According to PBEsol, YScAlN3 (P3m1) (-3% biaxial strain in the (0001) plane, other dimensions held) has a nearest-neighbor distance averaged over all atoms of 2.162 angstrom, a shortest center-to-vertex distance in the N coordination polyhedron of 2.090 angstrom and a longest N–neighbour distance in the first coordination sphere of 2.305 angstrom.
At the PBE+D3(BJ) level, zinc-blende ZnS shows a calculated smallest direct gap of 2.335 eV. Experiment gives ZnS (F-43m) a band gap of 3.68 eV (cubic, 298 K).
According to MACE-MPA-0 (machine-learned potential), TiSiC2 (P3m1) (-1% uniaxial strain along [1-100]) has a total energy per atom referenced to zero strain of 0.600 meV/atom and an axial stress under uniaxial loading (tensile positive) of -1.731 GPa.
At the LDA level, GaB2N2P (P3m1) (on the lattice of AlB2N2P) shows an electron band mass of 0.40 m0.